Calculated properties

clean AlN(10-10), C atom (in C2H6N; bonded to 3 H and N; C-N 1.47 Å) of the adsorbed product of the step Hf(NMe2)4 → Hf(NMe2)3* + NMe2*, surface coverage 1.08 nm⁻² by HSE06 ΔSCF on r2SCAN+rVV10 geometries (remark: its lab check passed, but had no case like this; the product may have lower forms) → C 1s binding energy (referenced to the vacuum level of the adsorbate-free surface, calibrated to one measured line) 289.94 eV
Mo(110) slab with a p(2×1) array of O adatoms in threefold-coordinated hollows (½ monolayer), C atom (in CH3In; bonded to 3 H and In) of reacted InMe3 (split into CH3In (on Mo) and 2 × CH3 (on Mo)), surface coverage 0.89 nm⁻² by PBEsol ΔSCF on r2SCAN+rVV10 geometries (remark: its lab check passed, but had no case like this; other products may be lower) → BE(C 1s) relative to the Fermi edge with single-line experimental calibration 284.10 eV
gaseous (2,4-dimethylpentadienyl)(ethylcyclopentadienyl)ruthenium (Ru(EtCp)(dmpd)), C atom (bonded to 2 H, C and Ru; one of 2 alike), isolated, in vacuum by PBEsol ΔSCF on r2SCAN+rVV10 geometries (remark: its lab check passed, but lacked some of these elements) → C 1s core ionization energy (vacuum-level reference, calibrated using one measured peak) 289.18 eV, ΔE_B(C 1s) relative to C bound to 4 H in CH₄(g) -1.66 eV
hydrogen-passivated Si(100)-2×1 surface with a single H on every dimer atom, C atom (in C8H11O2Si; bonded to 2 C and Si) of the adsorbed product of the step Si-H* + SiPh(OMe)3 → Si-SiPh(OMe)2* + MeOH, surface coverage 0.85 nm⁻² by HSE06 ΔSCF on r2SCAN+rVV10 geometries (remark: its lab check passed, but had no case like this; the product may have lower forms) → C 1s binding energy (referenced to the vacuum level of the adsorbate-free surface, calibrated to one measured line) 288.83 eV
clean NiSi(010) (Pnma setting, b the shortest axis), C atom (bonded to N and 2 C) of intact adsorbed aniline, surface coverage 0.89 nm⁻² by PBEsol ΔSCF on r2SCAN+rVV10 geometries (remark: its lab check passed, but had no case like this; the thin slab distorts; the surface is metastable, as it has a lower form) → BE(C 1s) relative to the Fermi edge with single-line experimental calibration 285.69 eV
clean (0001) surface of ruthenium, C atom (in C8H10O2Ru; bonded to 3 H and C; one of 2 alike) of the adsorbed product of the step Ru(dmbd)(CO)3 → Ru(dmbd)(CO)2* + CO* (dmbd = 2,3-dimethylbutadiene), surface coverage 0.99 nm⁻² by r2SCAN ΔSCF on r2SCAN+rVV10 geometries (remark: its lab check passed, but had no case like this; the product may have lower forms; a charge-transfer final state, so the main line may lie higher) → BE(C 1s) relative to the Fermi edge with single-line experimental calibration 284.53 eV
amorphous InGaZnO₄ with 6.9 OH groups/nm², C atom (bonded to H and 2 C, and to In of the surface) of intact adsorbed MgCp2, surface coverage 0.86 nm⁻² by HSE06 ΔSCF on r2SCAN+rVV10 geometries (remark: its lab check passed, but had no case like this; one small patch, and a learned potential made the glass; the surface is metastable, as it has a lower form; partly dissociated, with a bond stretched by over 18%; a bond of the surface opens) → C 1s binding energy (referenced to the vacuum level of the adsorbate-free surface, calibrated to one measured line) 289.08 eV
Ir(111)-(2×2)-O (θ = 1/4, fcc sites), C atom (in C2H5; bonded to 3 H and C) of reacted ZnEt2 (split into C2H5Zn (on Ir) and C2H5 (on Ir)), surface coverage 0.98 nm⁻² by PBEsol ΔSCF on r2SCAN+rVV10 geometries (remark: its lab check passed, but had no case like this; other products may be lower) → BE(C 1s) relative to the Fermi edge with single-line experimental calibration 283.37 eV
β-Si3N4(0001) with 6.0 F and 6.0 NH per nm², C atom (in C2H6Al; bonded to 3 H and Al; one of 2 alike) of reacted AlMe3 (split into C2H6AlF (with F from the slab, with no bond to the surface) and CH3 (on Si)), surface coverage 0.67 nm⁻² by HSE06 ΔSCF on r2SCAN+rVV10 geometries (remark: its lab check passed, but had no case like this; other products may be lower) → C 1s binding energy (referenced to the vacuum level of the adsorbate-free surface, calibrated to one measured line) 289.36 eV
clean RuAl(110), C atom (in CH3; bonded to 3 H, and to 2 Ru of the surface) of reacted GaMe3 (split into CH3Ga (on Ru), CH3 (on Ru) and CH3 (on Al and Ru)), surface coverage 1.00 nm⁻² by RPBE ΔSCF on r2SCAN+rVV10 geometries (remark: its lab check passed, but had no case like this; other products may be lower) → BE(C 1s) relative to the Fermi edge with single-line experimental calibration 283.96 eV
α-cristobalite SiO2(101) with 4.9 single silanols per nm², C atom (in a molecule with no bond to the surface; bonded to 2 C; one of 2 alike) of intact adsorbed 3-hexyne, coverage 0.61 per nm² by HSE06 ΔSCF on r2SCAN+rVV10 geometries (remark: its lab check passed, but had no case like this) → C 1s binding energy (referenced to the vacuum level of the adsorbate-free surface, calibrated to one measured line) 290.03 eV
gaseous ethylamine (EtNH2), C atom (bonded to 2 H, N and C), isolated, in vacuum by PBEsol ΔSCF on r2SCAN+rVV10 geometries → C 1s core ionization energy (vacuum-level reference, calibrated using one measured peak) 291.56 eV, ΔE_B(C 1s) relative to C bound to 4 H in CH₄(g) 0.72 eV